crystal & symmetry & system & functional & remark & result \\
\hline
Ca4MgIn3 & R-3m & Ag substituting for Mg, 1 in 4 & r²SCAN+SOC & - & density of states within about 0.4 eV of the Fermi energy 0.475 states/eV per atom \\
Sr4Zn3Si & Pmm2 & neutral Zn vacancy (site 2 of 3), 32-atom cell & DFT-PBEsol & - & density of states within about 0.4 eV of the Fermi energy 0.809 states/eV per atom \\
Ti2RuZn & P4/mmm, tetragonal & Al replacing Zn, 1 in 8 & DFT-HSE06 & - & density of states within about 0.4 eV of the Fermi energy 0.318 states/eV per atom \\
Fe2Si & P4/mmm, tetragonal & - & DFT-PBEsol & - & density of states within about 0.4 eV of the Fermi energy 0.717 states/eV per atom; near-EF spin polarization 28.08 %; maximum spin magnetic moment on a single atom 2.647 μ_B \\
Sr2Pt3Al4Ge & P-4m2, tetragonal & Sn replacing Ge, 1 in 4 & vdW-DF3-opt2 & - & density of states within about 0.4 eV of the Fermi energy 0.487 states/eV per atom \\
Cu9ZnGa2 & P4/mmm & neutral Cu-on-Ga antisite, 48-atom cell & DFT-PBEsol & - & density of states within about 0.4 eV of the Fermi energy 0.297 states/eV per atom \\
Al4N2PAs & Cm & - & DFT (LDA) & - & density of states within about 0.4 eV of the Fermi energy 0.106 states/eV per atom \\
FeRh2Al8 & Immm, orthorhombic & - & DFT-HSE06 & not the ground state & density of states within about 0.4 eV of the Fermi energy 0.171 states/eV per atom; near-EF spin polarization 28.66 %; maximum spin magnetic moment on a single atom 2.192 μ_B \\
Nb2AlC MAX phase & P6_3/mmc, hexagonal & Ag replacing Al, 1 in 8 & r²SCAN+SOC & - & density of states within about 0.4 eV of the Fermi energy 0.392 states/eV per atom \\
Ti4Ir7Si6 & Im-3m, cubic & Mg replacing Ti, 1 in 8 & DFT-HSE06 & - & density of states within about 0.4 eV of the Fermi energy 0.092 states/eV per atom \\
Sc6InGa5 & Immm & neutral Sc-on-Ga antisite (site 1 of 3), 24-atom cell & HISS & - & density of states within about 0.4 eV of the Fermi energy 0.544 states/eV per atom \\
Ta3B4 & Immm, orthorhombic & Ru replacing Ta (7-fold site), 1 in 15 & rev-vdW-DF2 & - & density of states within about 0.4 eV of the Fermi energy 0.306 states/eV per atom \\
Ti4NbCN4 & R3m, rhombohedral & - & r²SCAN+SOC & - & density of states within about 0.4 eV of the Fermi energy 0.373 states/eV per atom \\
LaRhZn11 & P-1 & - & SOGGA & - & density of states within about 0.4 eV of the Fermi energy 0.370 states/eV per atom \\
Zr5Si3N & P63/mcm & Sb substituting for Si, 1 in 12 & DFT-PBEsol & - & density of states within about 0.4 eV of the Fermi energy 0.426 states/eV per atom \\
TiMo3S6Se2 & Pmm2 & neutral Se vacancy, 48-atom cell & DFT (LDA) & - & density of states within about 0.4 eV of the Fermi energy 0.390 states/eV per atom \\